Simulation summary

r2SCAN+rVV10 run on RaCuSi2O6 in P4/mmm, No. 123 finished: calculated electronic band gap = 1.9 eV
HSE run on BaWO4 in I-42m finished: heat of formation = -2.6 eV per atom [observed: BaWO4 (I41/a): formation enthalpy -407.7 kcal/mol (298 K)]